Simulation summary

With PBEsol+DMFT at 600 K, we obtain for SrCu3Mn4O12 (space group Im-3) a percentage of magnetic-ion-derived states at the poorer edge of the DMFT gap Eg, reported as 0 if Eg is zero or set by a wide band of 17 %.